Computed values

With HSE06, we obtain for FeCoS2 (P-4m2, tetragonal) (on the lattice of MnCoS2) a DOS within ~0.2 eV of EF of 0.261 states/eV per atom and a Fermi-surface average of vF of 5.936 10⁵ m/s. Calculations on InZrAg (P63/mmc, hexagonal) (on the lattice of MgZrAg) with r²SCAN yield a DOS within ~0.2 eV of EF of 0.667 states/eV per atom, an intraband plasma frequency ωp (isotropic average) of 4.739 eV, an ωp (basal plane) of 2.741 eV, a c-axis Drude plasma frequency of 7.234 eV, a direction-averaged ρλ of 11.61 10⁻¹⁶ Ω m² and an ab-plane ρ × λ of 30.68 10⁻¹⁶ Ω m². Calculations on GaInNAs (Pmn21) (-3% biaxial strain in the (001) plane) with r2SCAN+SOC yield a DOS within ~0.2 eV of EF of 0.021 states/eV per atom, an E(ε) − E(0) of 14.81 meV per atom and a half-trace of the in-plane stress tensor (compression negative) of -4.353 GPa. With rMS-RPBEl, we obtain for Ag2NiCu (P4/mmm) a DOS within ~0.2 eV of EF of 0.568 states/eV per atom and a Fermi-surface average of vF of 5.182 10⁵ m/s.